DFT results

Task: estimate the PBEsol on HSE06 geometries result for a defect pair of an O vacancy and Sc at the Hf position in monoclinic HfO2 (P21/c) (charge +2, spin 1/2, on the O site with 3 Hf at a mean 2.08 Å, about C1 symmetry, nucleus: Hf with 7 O at 2.04 to 2.31 Å, 2.31 Å from the atom with the most spin).
Answer: atomic spin population (Voronoi partitioning) -0.006 electrons

Task: estimate the PBEsol on r²SCAN+rVV10 geometries result for a shorted metal-ferroelectric-metal structure of Pca2_1 HfO2(001) with Hf-terminated HfN(111) as top and bottom electrodes (8 cation layers thick, HfN (NaCl structure) strained to the film's in-plane lattice, single-domain state, abrupt interfaces, polarization zero at cubic fluorite) (remark: the same calculation in r2SCAN+rVV10 missed its lab check; the electrode is strained by up to 5.8%; includes any change in the interface's bonding).
Answer: switching-induced shift of the electron injection barrier (P away from minus toward the electrode) -0.71 eV

Task: estimate the PBEsol result for Cl on an interstitial site at the 90° (edge) 1/2⟨110⟩ dislocation in Ag (Fm-3m) (Burgers vector b = 1/2⟨110⟩, ξ = ⟨112⟩, glide on (111), linear defect density of 1 per 9.9 Å).
Answer: shortest interatomic distance to Cl in the bulk crystal 2.44 Å and q_Löwdin(Cl), bulk -0.40 e

Task: estimate the RPBE result for a defect pair of a substitutional N impurity and a substitutional C impurity in Ge (C1-symmetric configuration, charge -3, at the experimental lattice).
Answer: bond length r(C–N) at the defect centre (64-site cell, one-point Brillouin-zone sampling) 1.246 Å

Q: What does HSE06 give for tetragonal (P42/nmc) HfO2 co-doped with Al on 6.25% and Gd on 6.25% of the cation sites, with compensating vacancies on 3.12% of the O sites (stress-free, Hf28Al2Gd2O62 SQS supercell, one configuration) (remark: not checked against measurements; the tetragonal cell is distorted, and is tetragonal only on average)?
A: The pseudocubic lattice parameter, shortest axis is 5.094 Å, the intermediate edge length of the pseudocubic cell is 5.097 Å and the maximum pseudocubic lattice parameter is 5.155 Å.

Q: What does r²SCAN+rVV10 give for Mg/Ti co-substituted wurtzite AlN with cation-site fractions of 16.7% Mg and 16.7% Ti ((0001) thin film, in-plane biaxial strain -3%, one Al32Mg8Ti8N48 quasirandom supercell, homogeneous ferroelectric switching along the path through the planar h-BN-like configuration)?
A: The VTS per cation is 18.89 Å³, the axial ratio c/a at the transition state is 1.479 and the calculated E_gap (at the transition state) is 0.8 eV.

Q: What does PBEsol on r²SCAN+rVV10 geometries give for a free-standing (101) slab of tetragonal (P42/nmc) ZrO2 with 6 cation layers (indexed with a = 3.6 Å, b = 3.6 Å, c = 5.2 Å, clean slab, 2 Zr replaced by Dy in the middle layers, with 1 O vacancy, per 45 Å² cell) (remark: not checked against measurements; the doped film is only metastable)?
A: The Dy incorporation energy per Dy (bixbyite Dy2O3 in, monoclinic ZrO2 out) is -0.204 eV per Dy and the magnitude of the dopant-induced change in the vacuum potential step across the slab is 0.04 eV.

Q: What does r²SCAN+rVV10 give for the reaction Cl* + H* → HCl(g) (recombinative desorption) at two top atoms that face each other across a trough (Al-Cl and N-H) on AlN(10-10), otherwise clean (cell area 1.23 nm²) (remark: not checked against measurements)?
A: The ΔE_rxn (to separated products) is 3.30 eV.